Simulation summary

Formula & Symmetry & Case & Theory & Remark & Result \\
\hline
Cr$_4$AgZnTe$_2$Se$_6$ & R3m & - & PBEsol & - & volume 21.6 Å³ per atom \\
Fe$_4$Pd$_2$Pt$_3$ intermetallic & Fmm2 & - & HISS & doubtful: it includes the strain energy of another functional's geometry & energy of mixing from Fe4Pd5 and Fe4Pt5 in the I4/mmm structure -43.26 meV/atom \\
VPd$_2$Au intermetallic & R3m & (11$\bar{2}$0)-oriented surface, 5.5 Å thin film & r2SCAN & doubtful & surface energy 1.51 J/m² \\
rubidium vanadium bromide (RbVBr$_3$) & P6$_3$/mmc & (10$\bar{1}$0)-oriented surface, 19.0 Å thin film & PBEsol & - & ionization potential 2.62 eV \\
MgTiAu$_4$ intermetallic & P4/mmm & (110)-oriented surface, 9.6 Å thin film & MS1 & - & density of states within about 0.2 eV of the Fermi level 0.646 states/eV per atom \\
chromium gallium carbide & R$\bar{3}$m & neutral missing gallium atom, 28-atom supercell, elemental reference states & PBEsol & - & defect formation energy 1.92 eV \\
gamma-TiCu & P4/nmm & Mn substituting for Ti, 1 in 16 & r²SCAN+rVV10 & - & density of states within about 0.4 eV of the Fermi level 0.575 states/eV per atom; spin polarisation near the Fermi level 7.18 %; net spin moment of the cell 2.11 μB; largest spin moment on one atom 3.689 μB \\
Hf$_2$Nb$_2$CN$_2$ & Imm2 & - & HSE03 & - & density of states within about 0.2 eV of the Fermi level 0.293 states/eV per atom \\